hexagonal gallium nitride, point defect Tiᵢ, charge +1, spin 3/2, about C3v symmetry, nucleus: Ga with 4 N at 1.95 to 1.96 Å, 3.8 Å from the atom with the most spin, mean of 3 alike
functional: PBEsol on HSE06 geometries
remark: the ground state is unsure; the isotropic part lacks core polarization
isotropic ⁶⁹Ga hyperfine coupling a: 28.8 MHz
axial ⁶⁹Ga hyperfine coupling b (A∥ = a + 2b): 0.63 MHz